Calculated properties

When the reaction Si-O + H2O → Si-OH + H-O of one molecule with one Si-O bond in a-SiOₓ (x = 1.75, Si40O70 model) (site selected as typical, Si–O distance 1.62 Å, first shell of 4 O for the attacked Si and 2 Si for the leaving O, Si–O–Si = 127°) is calculated with PBE0-D3(BJ) on r²SCAN+rVV10 geometries (remark: barely checked against measurements; the glass is a bond-switching model; probably about 0.2 eV too low, to judge by coupled cluster on molecules), the E(TS) − E(free molecule) − E(empty glass) is 1.38 eV and the activation energy relative to the molecule's lowest-energy state next to the bond is 1.72 eV.

We ran r²SCAN+rVV10 on the reaction [C2H5O]* + Ru(EtCp)2 → EtCp* + [C2H5O]Ru(EtCp) (Ru(EtCp)2 = bis(ethylcyclopentadienyl)ruthenium) at a full inhibitor layer of ethanol (bound by EtOH → C2H5O* + ½ H2; 4.7 per nm²), less one molecule per cell, on bare (111) face of copper (1.48 nm² supercell) (remark: not checked against measurements; a lower path may exist; an inhibitor lifts off the surface, over an unknown barrier; from a constrained structure, not a true saddle) and found that its ΔE‡ relative to the separated reactants is 1.87 eV and its activation energy from the adsorbed state is 2.64 eV.

When the reaction [C2H3O2]* + Ru(EtCp)2 → EtCp* + [C2H3O2]Ru(EtCp)* (Ru(EtCp)2 = bis(ethylcyclopentadienyl)ruthenium) at a full inhibitor layer of acetic acid (bound by AcOH + OH* → C2H3O2* + H2O; 5.6 per nm²), less one molecule per cell, on Cu2O(100) with 5.6 bridging OH per 100 Å² (model for the native oxide on copper) (1.43 nm² supercell) is calculated with rev-vdW-DF2//r²SCAN+rVV10 (remark: not checked against measurements; from a constrained structure, not a true saddle; the constraint may raise the top), the ΔE‡ relative to the separated reactants is 3.05 eV and the activation energy from the adsorbed state is 3.66 eV.

When the reaction Si-CH3 + H2 → Si-H + CH4 of one molecule with one Si-CH3 bond in hydrogenated a-SiCN containing 39 atom % H (Si36N22C28H54 supercell) (single site chosen for a low-energy transition state: bond length 1.86 Å, Si under attack with 3 N and 1 C neighbors, departing C with 3 H and 1 Si neighbors and angles to the bond of 109°, 112° and 113°) is calculated with r²SCAN on r²SCAN+rVV10 geometries (remark: barely checked against measurements; the glass is a bond-switching model; other bonds change too; probably about 0.2 eV too low, to judge by coupled cluster on molecules), the E(TS) − E(free molecule) − E(empty glass) is 2.67 eV and the activation energy relative to the molecule's lowest-energy state next to the bond is 2.70 eV.